First-principles data

When a t-HfO2 (110) slab in vacuum (P42/nmc, 2 cation layers) (indexed to lattice parameters 3.6, 3.6 and 5.2 Å, clean slab with relaxed in-plane lattice vectors, areas of the bulk-truncated slab) is calculated with r2SCAN+rVV10 (remark: not checked against measurements; the film left that phase as it relaxed, and what it became depends on the search), the average surface M–O_2c bond length is 1.95 Å, the average Bader charge on surface O atoms bonded to 2 cations is -1.22 e, the average surface M–O_4c bond length is 2.21 Å and the average Bader charge on surface O atoms bonded to 4 cations is -1.37 e.